With r2SCAN meta-GGA, we obtain for Mg2Cd in Fm-3m an electron-phonon coupling strength λ of 0.351 and an electron mean free path (EMFP) at 300 K of 16.25 nm.